With optB88-vdW, we obtain for the (11-20) surface plane of TaTiC [P3m1] (4.6 Å thin film) (remark: doubtful) an E_vac − E_F of 3.29 eV.
Calculations on a substitutional In impurity at the Pb site (In_Pb) in PbSrSe2 [P4/mmm] (1 in every 8 substituted) with HSE06 yield a theoretical highest occupied to lowest unoccupied eigenvalue gap of 0.000 eV.
Calculations on Pd4Fe [I4/m] with HSE06 yield a DOS near E_F (about ±0.4 eV) of 0.481 states/eV per atom, a degree of spin polarisation around E_F of -56.60 % and a max. atomic spin moment m_s of 3.819 μ_B.
With r²SCAN, we obtain for BiLaO3 [R-3] a formation enthalpy of -2.51 eV atom⁻¹.
Calculations on AgNi3C [Pm-3m] with r²SCAN yield a theoretical band gap E_g of 0.00 eV.
With r²SCAN, we obtain for a neutral Hf vacancy (V_Hf) (site 1 of 5) in SnAl3Hf12 [P4/mmm] (supercell of 32 atoms) a DOS near E_F (about ±0.4 eV) of 0.794 states/eV per atom.
Calculations on the (010) surface of Hf2RuSi2 [C2/m] (4.0 Å film) with PBEsol yield a surface energy per unit area of 2.51 J/m^2.
With PBEsol, we obtain for ordered Hf1.5Zr0.5Se3 [R-3] a formation enthalpy of -1.32 eV atom⁻¹.